Calculated properties

C6H14Mo2N2O8S4Zn [P21]
functional: DFT (r2SCAN)
non-SOC r2SCAN band gap: 2.72 eV

Ba3Bi4 [Fdd2]
functional: DFT (r2SCAN)
non-SOC r2SCAN band gap: 0.31 eV

RbCl4F [C2/c]
functional: DFT (r2SCAN)
non-SOC r2SCAN band gap: 2.51 eV

germanium(oP32)
functional: DFT (r2SCAN)
non-SOC r2SCAN band gap: 0.55 eV

NaLi3TiSe4 [P-43m]
functional: DFT (r2SCAN)
non-SOC r2SCAN band gap: 2.47 eV

K3B3O4(OH)4·2H2O [Cmc21]
functional: DFT (r2SCAN)
non-SOC r2SCAN band gap: 5.30 eV

Ag3(NO3)2(SCN) [P-1]
functional: DFT (r2SCAN)
non-SOC r2SCAN band gap: 2.31 eV

Ag2PHSe4 [P1]
functional: DFT (r2SCAN)
non-SOC r2SCAN band gap: 1.39 eV

SrCd2O3 [Immm]
functional: DFT (r2SCAN)
non-SOC r2SCAN band gap: 1.20 eV

BaSnTe2 [P4/mmm]
functional: DFT (r2SCAN)
non-SOC r2SCAN band gap: 0.80 eV

KPbScBr6 [P-31c]
functional: DFT (r2SCAN)
non-SOC r2SCAN band gap: 3.42 eV

NaYCl4 [P2/c]
functional: DFT (r2SCAN)
non-SOC r2SCAN band gap: 5.15 eV

Cs3Br3F [C2/m]
functional: DFT (r2SCAN)
non-SOC r2SCAN band gap: 1.52 eV

RbH2PO4·H2O [P21/c]
functional: DFT (r2SCAN)
non-SOC r2SCAN band gap: 6.03 eV

Ba2Sc2(B2O5)(BO3)2 [C2/c]
functional: DFT (r2SCAN)
non-SOC r2SCAN band gap: 3.95 eV

C14H12F12I2N2 [P-1]
functional: DFT (r2SCAN)
non-SOC r2SCAN band gap: 4.22 eV